DFT results

formula, case, theory, remark, result
amorphous Ga2O3, "O atom (bonded to 3 Ga; 2.73 Å from the defect) at an O vacancy (charge 0; the missing O was bonded to 3 Ga; nearest metals Ga at 1.6 Å, Ga at 1.7 Å, Ga at 1.8 Å, Ga at 3.2 Å and Ga at 3.4 Å)", r2SCAN meta-GGA, such values missed their lab check; a learned potential made the glass, quadrupole coupling C_Q of ¹⁷O 5.53 MHz; field-gradient asymmetry η 0.12
amorphous indium gallium oxide with an atomic In:Ga ratio of 1:2, "In atom (with a share of the trapped electrons; neighbours O at 2.13, 2.15, 2.16 and 2.18 Å; nearest metal Ga at 2.55 Å; 2.09 Å from the defect) at an O vacancy (charge 0; the missing O was bonded to 2 In and 1 Ga; nearest metals Ga at 1.4 Å, In at 2.1 Å, In at 2.5 Å, Ga at 2.9 Å and Ga at 3.3 Å)", HSE06 on r2SCAN geometries, "such values missed their lab check, which had only other elements; a learned potential made the glass; the sign means little, as η is near 1", quadrupole coupling C_Q of ¹¹⁵In -262 MHz; field-gradient asymmetry η 0.98
reaction WCl5(NiPr2)⁺(g) → WCl4(NiPr2)⁺(g) + Cl(g), -, ωB97M-V//ωB97X-D3(BJ), not checked against measurements; the ion is at best metastable, dissociation energy at 0 K 0.82 eV
"regular Si–Si bond carrying 2 additional F atoms, near the SiO2/Si-strained Si0.75Ge0.25(001) interface", "within Si0.75Ge0.25, 1.5 Å from interface no. 1", TASK, one site in one model; one charge is only metastable; includes a wider rearrangement of the stack; the same calculation in HSE06 missed its lab check, transition level above valence band of Si0.75Ge0.25 (+2/+1) -0.25 eV
"surface reaction cyclo[CH(SiI2)CHCHCHCH]* → (Cp)* + SiI2* over Ni/Si-terminated NiSi(010), axis setting b < a < c", -, harmonic transition-state theory on optB88-vdW//rev-vdW-DF2, "the same calculation in rev-vdW-DF2 missed its lab check on barriers; a bond is so stretched that an adsorbate may be little more than its pieces; the barrier may be far too high, as the path may not begin at the reactant's lowest pose", log10 of the forward rate constant in s⁻¹ (200 °C) 2.8; log10 of the forward rate constant in s⁻¹ (300 °C) 4.6; log10 of the forward rate constant in s⁻¹ (400 °C) 5.9
HCOOH(a) → HCO(a) + OH(a) on Mo(321) precovered with 9.0 × 10¹⁴ CO/cm², supercell area of 1.11 nm², harmonic transition-state theory on optB88-vdW//rev-vdW-DF2, "the same calculation in rev-vdW-DF2 missed its lab check on clean surfaces' barriers; the surface itself rearranges; the layer has a lower arrangement that the search missed; the barrier may be too high, as the path starts above the reactants' lowest state; the layer rearranges into a higher form than its reference, and a lower one may exist; the search may have missed a lower arrangement of the layer", log10 of the forward rate constant in s⁻¹ (200 °C) 10.1; log10 of the forward rate constant in s⁻¹ (300 °C) 10.5; log10 of the forward rate constant in s⁻¹ (400 °C) 10.8
interstitial H near the Si(001)/HfO2 interface, "0.5 Å into the Si from interface 2, the lower (001) face of Si against HfO2, bonded to 1 O at charge +1, bonded to 2 Hf at charge -1", HSE06 hybrid DFT, one site in one model; one charge is only metastable; its depth differs with its charge; this method missed its lab check, transition level above valence band of amorphous HfO2 (0/-1) 2.32 eV; transition level below conduction band of amorphous HfO2 (0/-1) 3.23 eV
an extra Ag atom in hydrogenated amorphous silicon carbonitride (SiCN:H) with 21% H, "charge 0, mean over cells' lowest sites", r2SCAN meta-GGA, this method missed its lab check; the glass is a bond-switching model; charge or spin leaves the guest in some cells; the guest binds to a flaw of the glass in some cells, distance from Ag to its nearest atom 1.94 Å